Calculated properties

A (1 0 0)-oriented surface of AgCu₃ [P4/nmm] (slab thickness = 8.2 Å) was studied in r2SCAN, where its average DOS within approximately ±0.2 eV of the Fermi level equals 0.316 states/eV per atom.
Within PBEsol, YPt₄Ge [Pmma] is found to have a bulk elastic modulus of 186 GPa.
Within r2SCAN+SOC, a (1 1 0)-oriented surface of Ta₅VMo₄ [P4/mmm] (slab thickness = 4.5 Å) is found to have a computed bandgap of 0.00 eV.
Within HISS, a (1 1 0)-oriented surface of Mg₃Pd₂In [P4/mmm] (slab thickness = 4.4 Å) is found to have an average DOS within approximately ±0.2 eV of the Fermi level of 0.526 states/eV per atom.
A neutral Sr-on-Y antisite in SrYPb6 [Fm-3m] (32-atom cell, from the pure elements) was studied in MACE-MPA-0 (machine-learned potential), where its energy of formation equals -0.45 eV.
Within MVS, the (110) surface of Ru2NiAl2 [I4mm] (6.2 Å film) is found to have an average DOS within approximately ±0.2 eV of the Fermi level of 1.079 states/eV per atom.
A (1 0 0)-oriented surface of SrMgTiPt₂ [I4̄m2] (slab thickness = 6.4 Å) was studied in PBEsol, where its average DOS within approximately ±0.2 eV of the Fermi level equals 0.819 states/eV per atom.
Within HSE06, InAl₄N₄As [I4̄] is found to have an effective mass of electrons of 0.24 m₀.
Ta(Y) in alpha-Y (1 out of 36) was studied in r2SCAN, where its ΔE_sub equals 1.65 eV.
A (0 0 1)-oriented surface of BiCoO₃ [Pnma] (slab thickness = 10.6 Å) was studied in r2SCAN+rVV10 (remark: doubtful: the cell isn't fully relaxed), where its computed min. direct gap equals 0.482 eV.
Within r2SCAN, LaIrSbO₆ [P312] is found to have a cell parameter a of 5.295 Å and a cell length c of 5.173 Å.
Cd substituting for Sn in Ta3Sn [Pm-3n] (1 in 8) was studied in HSE06, where its average DOS within approximately ±0.4 eV of the Fermi level equals 0.796 states/eV per atom.